Simulation summary

| Crystal | Case | Theory | Remark | Result |
|---|---|---|---|---|
| W(110) (clean surface) | reaction Hf(NMe2)4 → C8H23HfN4* + H* (by C-H scission; Hf(NMe2)4 = tetrakis(dimethylamido)hafnium) at a full inhibitor layer of 1-octanethiol (bound by OctSH → C8H17S* + ½ H2; 6.1 per nm²), lateral cell area: 1.48 nm² | optB88-vdW//r2SCAN+rVV10 | not checked against measurements; from a constrained structure, not a true saddle | transition-state energy relative to the separated reactants 11.93 eV; ETS − EIS, with the adsorbed state as initial state (IS) 12.62 eV; ΔETS, inhibited minus uninhibited surface, each at its best site 14.85 eV |
| 0.25 ML O(hcp)/Ru(0001) in the (2×2) phase | reaction Ru(EtCp)2 → C14H17Ru* + H* (by C-H scission, on the surface's metal atoms; Ru(EtCp)2 = bis(ethylcyclopentadienyl)ruthenium) at a full inhibitor layer of (dimethylamino)trimethylsilane (bound by SiMe3(NMe2) → SiC3H9* + C2H6N*; 1.1 per nm²), less one molecule per cell,, lateral cell area: 1.76 nm² | r2SCAN+rVV10 | not checked against measurements | transition-state energy relative to the separated reactants -1.03 eV; ETS − EIS, with the adsorbed state as initial state (IS) 0.46 eV; ΔETS, inhibited minus uninhibited surface, each at its best site 0.07 eV; energy of the adsorbed products relative to the separated reactants -1.37 eV |
| amorphous HfO2 with 6.7 OH per nm² | reaction Hf(NMe2)4 → HfC8H24N4(H)* (in which the surface's O-H bond parts, with what it took from the surface in brackets; Hf(NMe2)4 = tetrakis(dimethylamido)hafnium) at a full inhibitor layer of 1-octanethiol (bound by OctSH + OH* → C8H17S* + H2O; 4.2 per nm²), 1.19 nm² cell | optB88-vdW//r2SCAN+rVV10 | not checked against measurements; from a constrained structure, not a true saddle; one patch of a glass that a learned potential made | transition-state energy relative to the separated reactants 3.16 eV; ETS − EIS, with the adsorbed state as initial state (IS) 4.07 eV |
| hydroxylated wz-ZnO(0001) slab with a bridging OH surface density of 5.6 nm⁻² | reaction MoO2Cl2 → MoO2Cl* + Cl* at a full inhibitor layer of aniline (bound by aniline + OH* → C6H6N* + H2O; 4.9 per nm²), less one molecule per cell,, lateral cell area: 1.44 nm² | HSE06-D3(BJ)//r2SCAN+rVV10 | not checked against measurements; the polar slab has an unscreened field; the top may be a constrained point on the way into the layer; the top of the way in, as none of the reaction's own was located | transition-state energy relative to the separated reactants -0.12 eV; ΔETS, inhibited minus uninhibited surface, each at its best site 3.54 eV |